First-principles data

interstitial O near the interface of amorphous Al2O3 on amorphous InGa3Zn2O8, 0.2 Å into the amorphous InGa3Zn2O8 from interface 1, bonded to 1 O at charge +2, bonded to 2 Ga + 2 Zn at charge -2 / r2SCAN (remark: one site in one model; a metastable level in HSE06; the glass itself may hold the carrier; its depth differs with its charge; the same calculation in HSE06 missed its lab check) / transition level above valence band of amorphous InGa3Zn2O8 (-1/-2) 0.84 eV